Computed values

amorphous Ga-Zn-O with Ga:Zn = 5:1, Ga atom (neighbours O at 1.83, 1.83 and 1.89 Å; nearest metal Ga at 3.03 Å; 1.91 Å from the defect) with the most spin in its sphere at an O vacancy (charge +1; the missing O was bonded to 3 Ga; nearest metals Ga at 1.8 Å, Ga at 1.9 Å, Ga at 2.5 Å, Zn at 3.1 Å and Ga at 3.4 Å) by DFT-r2SCAN (remark: not checked against measurements; a learned potential made the glass; this method's Ga and In couplings were 30 to 70% too small in two measured radicals; the isotropic part lacks core polarization; this form is never the stable one in HSE06) -> A_iso(⁶⁹Ga) 1928 MHz, smallest-magnitude principal value of the ⁶⁹Ga hyperfine tensor 1859 MHz, ⁶⁹Ga hyperfine principal value (intermediate in magnitude) 1861 MHz, largest-magnitude principal value of the ⁶⁹Ga hyperfine tensor 2063 MHz
am-Ga2O3, Ga atom (neighbours O at 1.82, 1.83, 1.89 and 1.93 Å; nearest metal Ga at 3.08 Å; 2.25 Å from the defect) at interstitial H (charge 0; as H on metal; nearest metals Ga at 1.8 Å, Ga at 2.2 Å, Ga at 2.6 Å, Ga at 2.8 Å and Ga at 3.4 Å) by DFT-r2SCAN (remark: a learned potential made the glass; this method's Ga and In couplings were 30 to 70% too small in two measured radicals; the isotropic part lacks core polarization; this form is never the stable one in HSE06) -> A_iso(⁶⁹Ga) -87.0 MHz, smallest-magnitude principal value of the ⁶⁹Ga hyperfine tensor -83.0 MHz, ⁶⁹Ga hyperfine principal value (intermediate in magnitude) -86.0 MHz, largest-magnitude principal value of the ⁶⁹Ga hyperfine tensor -92.0 MHz
a-InGaZnO4 (cooling rate 3 K/ps), Ga atom (neighbours O at 1.81, 1.82, 1.83 and 1.87 Å; nearest metal In at 2.97 Å; 3.51 Å from the defect) at interstitial H (charge 0; as H on metal; nearest metals Zn at 1.7 Å, Ga at 2.1 Å, Zn at 2.8 Å, Ga at 3.2 Å and In at 3.4 Å) by DFT-r2SCAN (remark: a learned potential made the glass; this method's Ga and In couplings were 30 to 70% too small in two measured radicals; the isotropic part lacks core polarization; this form is never the stable one in HSE06) -> A_iso(⁶⁹Ga) -15.4 MHz, smallest-magnitude principal value of the ⁶⁹Ga hyperfine tensor -10.9 MHz, ⁶⁹Ga hyperfine principal value (intermediate in magnitude) -17.5 MHz, largest-magnitude principal value of the ⁶⁹Ga hyperfine tensor -17.9 MHz
amorphous Ga-Zn-O with Ga:Zn = 2:1, Ga atom (neighbours O at 1.84, 1.85 and 1.97 Å; nearest metal Zn at 2.80 Å; 2.26 Å from the defect) with the most spin in its sphere at an O vacancy (charge +1; the missing O was bonded to 2 Ga and 2 Zn; nearest metals Ga at 2.2 Å, Ga at 2.3 Å, Zn at 2.4 Å, Zn at 2.6 Å and Ga at 3.5 Å) by HSE06 on r2SCAN geometries (remark: not checked against measurements; a learned potential made the glass; this method's Ga and In couplings were 30 to 70% too small in two measured radicals; the isotropic part lacks core polarization; this form is never the stable one in HSE06) -> A_iso(⁶⁹Ga) 2231 MHz, smallest-magnitude principal value of the ⁶⁹Ga hyperfine tensor 2159 MHz, ⁶⁹Ga hyperfine principal value (intermediate in magnitude) 2162 MHz, largest-magnitude principal value of the ⁶⁹Ga hyperfine tensor 2373 MHz